First-principles data

Pb7 S5 Se1 Te1 in Imm2, neutral vacant S site (Va_S) (site 2 of 5), 28-atom supercell by DFT (r2SCAN) => average displacement of first-nearest-neighbor atoms away from the defect site -0.061 Å, maximum host-atom displacement 0.117 Å
Au7 Pd1 in Fm3̄m, Pt at the Pd position (Pt_Pd), 1 of 4 replaced by HSEsol => density of electronic states g(E) within roughly 0.4 eV on either side of the Fermi level 0.210 states/eV per atom
In5P2Sb3, (010) film, about 9 Å thick (on the ordered crystal's own axes), with Ga for the outermost In by DFT (PBEsol) => average nearest-neighbor distance ⟨d_NN⟩ 2.705 Å, distance between the outermost atomic planes 6.003 Å, nearest-neighbour separation between a substitutional atom and the host film 2.466 Å
24R-carborundum, Ga at the Si position (Ga_Si) (site 3 of 8), 12.5% Ga-doped by hybrid DFT (HSE06) => calculated E_gap (HOMO-LUMO) 0.000 eV
Co4 Ga5 Mn1 in P4/mmm by DFT (PBEsol) => bulk modulus B 181 GPa
Cr1 Fe1 Y2 in R3m, Ni at the Cr position (Ni_Cr), 1 of 7 replaced by DFT (r2SCAN) => energy of substitution -0.77 eV
Ga1 Ti2 in I4/mmm, W at the Ti position (W_Ti), 1 of 18 replaced by hybrid DFT (HSE06) => energy of substitution 0.99 eV
Li1 O6 Ru1 Sc1 Ti1 in P2₁ by N12 => net magnetization 0.20 μ_B/atom
Hf1 S2 Se2 Zr1 in P2₁/m, two-dimensional (2D) nanosheet, number of layers: 2 by HISS => VBM depth below vacuum 6.81 eV
La1 Sn6 V6(101̄1) surface in P6/mmm, t_film = 8.4 Å by SevenNet-l3i5 (machine-learned potential) => surface formation energy 1.18 J/m²
MgZn3SSe3 in Cm, neutral Mg-on-Zn antisite (site 1 of 3), 32-atom cell by hybrid DFT (HSE06) => calculated maximum bandgap in the neighbourhood of the Fermi energy 2.921 eV, calculated E_gap (HOMO-LUMO) 2.921 eV
Ag2 Ba3 Sn2(010) surface in C2/m, t_film = 9.9 Å by DFT (r2SCAN) => surface formation energy 0.63 J/m²
Pd9 Pt1 Sn2 in P4/mmm, Bi at the Sn position (Bi_Sn), 1 of 4 replaced by vdW-DF-cx => density of electronic states g(E) within roughly 0.4 eV on either side of the Fermi level 0.958 states/eV per atom
Mn2IrCo2PtGa2 in P-4m2, neutral Ir-on-Co antisite (site 2 of 2), 32-atom cell by DFT (r2SCAN) => density of electronic states g(E) within roughly 0.4 eV on either side of the Fermi level 0.387 states/eV per atom, spin polarization near the Fermi level 33.13 %, net spin magnetization integrated over the cell 37.71 μB, maximum local spin moment 3.571 μB
In1 Sb3 Te6 in Pm by PET-MAD-S 1.6 (machine-learned potential) (remark: doubtful: it includes the strain energy of another functional's geometry) => ΔE_mix vs. R3̄m In₂Te₃ and R3̄m Sb₂Te₃ -5.482 meV/atom
Ag1 Co1 Hf4(110) surface in P4/mmm, t_film = 4.5 Å by DFT (PBEsol) => net magnetization 0.00 μ_B/atom